{"compound": "BiCoVO5", "space_group": "P-1", "method": "r2SCAN+U shifted to the HSE06 gap", "threshold energy for direct absorption of 1 per micrometer [eV]": 3.60, "theoretical absorption onset relative to the band gap [eV]": 0.14, "threshold energy for direct absorption of 10 per micrometer [eV]": 3.86, "direct optical absorption coefficient α at λ = 589 nm [per μm]": 0.00, "theoretical maximum power conversion efficiency of a 0.5 μm thick solar cell from direct absorption [%]": 0.9}
{"compound": "Pd4BiSe", "space_group": "Imma", "method": "DFT-r2SCAN", "per-atom electron population of the occupied Se(4p) states": 4.3, "barycentre of the filled part of the Se 4p band referenced to the Fermi energy [eV]": -4.87}